DFT results

With r²SCAN on r²SCAN+rVV10 geometries, we obtain for the reaction Si-O + HF → Si-F + H-O of one molecule with one Si-O bond in a-SiO2 (normal density, bond-switching model) (one typical bond, r = 1.63 Å, θ(Si–O–Si) = 130°, nearest neighbors of attacked Si: 4 O, of leaving O: 2 Si) (remark: barely checked against measurements; the glass is a bond-switching model; probably about 0.2 eV too low, to judge by coupled cluster on molecules) an ETS (vs. free gas + empty glass) of 1.18 eV and a ΔE‡ relative to the molecule's lowest minimum beside the bond of 1.55 eV.